K2PtCl6-type Rb$_{2}$TeCl$_{6}$, (111) surface, 12.2 Å slab
functional: PBE
electron affinity χ: 3.5 eV

trigonal ordered In$_{0.75}$Al$_{0.25}$P (P3m1), (11-20) surface, 6.1 Å slab
functional: PBEsol
electron affinity χ: 4.4 eV

orthorhombic ordered WS$_{1.5}$Te$_{0.5}$ (Pmn2$_{1}$), 2D sheet, 1-layer-thick film
functional: LDA
remark: doubtful
electron affinity χ: 4.4 eV

alpha-Sn, (111) surface, 7.5 Å slab, dangling bonds saturated with H
functional: PBE
electron affinity χ: 4.1 eV

rhombohedral GeSb$_{2}$SeTe$_{3}$ (R3m), 2D sheet, 2 layers thick
functional: r2SCAN+rVV10
remark: doubtful: the smearing may have much effect on the result
electron affinity χ: 4.1 eV

rutile TiO$_{2}$ (P4$_{2}$/mnm), (110) surface, 12.9 Å slab
functional: PBEsol
electron affinity χ: 5.3 eV
measured: TiO2 (rutile, P42/mnm): electron affinity = 3.9 eV (approximate)

cubic GaSb, (110) surface, 13.0 Å slab
functional: r2SCAN+D3(BJ)
electron affinity χ: 4.0 eV
measured: electron affinity = 4.06 eV (single crystal, (110) face, photoelectric threshold minus gap)

orthorhombic InScYN$_{3}$ (Imm2), (010) surface, 9.5 Å slab
functional: HSE06
electron affinity χ: 2.0 eV

tetragonal SnPb$_{2}$Se$_{2}$Te (I4/mmm), (110) surface, 12.2 Å slab
functional: HSE06
remark: doubtful: the step to a band edge, which was taken from another method's bands, may not hold here
electron affinity χ: 3.4 eV

orthorhombic IrSbTe (Pca2$_{1}$), (010) surface, 12.8 Å slab
functional: r²SCAN
electron affinity χ: 4.5 eV

α-cristobalite-like CO$_{2}$ (P4$_{1}$2$_{1}$2), (100) surface, 4.0 Å slab
functional: r²SCAN
electron affinity χ: 3.0 eV

orthorhombic ordered InSe$_{0.5}$S$_{0.5}$ (Pmn2$_{1}$), (100) surface, 8.1 Å slab
functional: LDA
electron affinity χ: 4.8 eV

rhombohedral Hg$_{2}$AsI (R3m), (11-20) surface, 8.9 Å slab
functional: r²SCAN
electron affinity χ: 3.7 eV

W2Mo2S5Se3, sheet
functional: HSEsol
remark: doubtful
electron affinity χ: 3.7 eV

trigonal ordered Al$_{0.5}$Ga$_{0.5}$N (P3m1), (11-20) surface, 6.3 Å slab
functional: PBE
electron affinity χ: 3.7 eV

BiSbSe$_{2}$Te, 2D sheet
functional: PBEsol
electron affinity χ: 4.8 eV

rhombohedral ordered Ge$_{0.25}$Si$_{0.75}$ (R3m), (11-20) surface, 11.6 Å slab, dangling bonds saturated with H
functional: HSE06@PBE
electron affinity χ: 3.4 eV

orthorhombic ordered In$_{0.5}$Ga$_{0.5}$P (Pmn2$_{1}$), (110) surface, 7.1 Å slab
functional: PBEsol
electron affinity χ: 3.5 eV

rhombohedral Lu$_{2}$S$_{3}$ (R-3c), (0001) surface, 6.0 Å slab
functional: PBEsol
electron affinity χ: 3.1 eV

ramsdellite MnO$_{2}$, (100) surface, 4.5 Å slab
functional: LDA
remark: not the ground state
electron affinity χ: 6.5 eV
measured: MnO2 (β, P42/mnm): electron affinity = 5.29 eV (pyrolytic, high vacuum after heat treatment)

beta-RuP$_{4}$, (010) surface, 13.2 Å slab
functional: rev-vdW-DF2
electron affinity χ: 5.2 eV

2H-WSSe, 2D sheet, 3 layers thick
functional: PBE0@PBE
remark: doubtful
electron affinity χ: 4.7 eV

trigonal Mo$_{2}$ZrO$_{8}$ (P-3m1), 2D sheet, 2 layers thick
functional: LDA
electron affinity χ: 5.9 eV

monoclinic MoW$_{2}$S$_{6}$ (Cm), 2D sheet, 2 layers thick
functional: optB88-vdW
remark: doubtful
electron affinity χ: 4.1 eV

ordered Sn$_{0.5}$Si$_{0.25}$Ge$_{0.25}$Se$_{1.5}$S$_{0.5}$, 2D sheet
functional: PBE
electron affinity χ: 5.5 eV

Ga2S3 (Imm2), (100) surface, 9.1 Å film
functional: LDA
electron affinity χ: 4.3 eV

wurtzite CdO, (11-20) surface, 3.6 Å slab
functional: PBE+D3
electron affinity χ: 4.7 eV

ordered GaTe$_{0.5}$Se$_{0.5}$, 2D sheet
functional: PBEsol
remark: doubtful
electron affinity χ: 3.8 eV

chalcopyrite InCuSe$_{2}$ (I-42d), (110) surface, 6.1 Å slab
functional: HSEsol
electron affinity χ: 4.4 eV
measured: InCuSe2 (chalcopyrite, I-42d): electron affinity = 4.6 eV (p-type)

ZrPtS2Se2 (Pm), sheet, 1 layer
functional: MS2
remark: doubtful
electron affinity χ: 4.8 eV

anatase-type SnO2 (I41/amd), (110) surface, 5.7 Å film
functional: PBE
electron affinity χ: 4.9 eV
measured: SnO2 (P42/mnm): electron affinity = 4.8 eV

NaBiF4 (sodium bismuth tetrafluoride) (#166), (11-20) slab, t_film = 8.0 Å
functional: HSE06@PBE
electron affinity χ: 1.7 eV